Calculated properties

With r²SCAN+SOC, we obtain for YZr2N3 in P-3m1, #164 a formation energy of -1.97 eV/atom.

Calculations on ScTiRe4 in F-43m, #216 (cell parameters taken from ScTiMn4) with r2SCAN yield a calculated band gap of 0.00 eV.

Calculations on Li2AgAs in P6_3/mmc, #194 with PBEsol yield a density of states within about 0.2 eV of the Fermi level of 0.069 states/eV per atom, a shear modulus (Hill average) of 26.64 GPa, a Young's modulus (Hill average) of 68.06 GPa, an elastic constant C11 of 118.3 GPa, an elastic constant C12 of 64.09 GPa and an elastic constant C13 of 8.66 GPa.

Calculations on Mg4ZnCdS6 in C2/m, #12 (under 20 GPa pressure) with r2SCAN yield a longest distance from Zn to its first shell of neighbours of 2.449 Å and a change in volume of -15.66 %.

Calculations on Ga4Al2As5P in Cm, #8 with PBEsol (remark: doubtful) yield a mean electronic relative permittivity of 11.31 and a long-wavelength refractive index (mean over directions) of 3.363.

With LDA, we obtain for V3MoRu2 in P4/mmm, #123 a density of states within about 0.2 eV of the Fermi level of 0.941 states/eV per atom.

With GAM, we obtain for FeSi-type RuSi in P213 (-3% biaxial strain in the (111) plane, other dimensions held) an energy relative to the unstrained cell of 54.36 meV/atom and a mean in-plane stress, positive in tension of -23.98 GPa.

Calculations on La3Ge in I4/mmm, #139 with HSE06 yield a density of states within about 0.2 eV of the Fermi level of 0.936 states/eV per atom and a mean Fermi velocity of 4.838 10⁵ m/s.